Calculated properties

Within rev-vdW-DF2, ordered W₀.₂₅Mo₀.₇₅O₃ (Pm) (+3.6% shear strain between [100] and [001]) is found to have an energy relative to the unstrained cell of 1.993 meV/atom and a shear stress of 1.379 GPa.

Within PET-OMat-S (machine-learned potential), Zr4TiN5 (C2/m) (+3% biaxial strain in the (001) plane) is found to have an energy relative to the unstrained cell of 28.48 meV/atom and a mean in-plane stress, positive in tension of 12.46 GPa.

Within DFT-LDA, spinel CuS₄Ti₂ (-1% biaxial strain in the (001) plane) is found to have an energy relative to the unstrained cell of 1.602 meV/atom and a mean in-plane stress, positive in tension of -1.601 GPa.

Within r2SCAN+D4, willemite-II Si3N4 (I-43d) (+2.25% shear strain between [001] and [110]) is found to have an energy relative to the unstrained cell of 3.528 meV/atom and a shear stress of 5.282 GPa.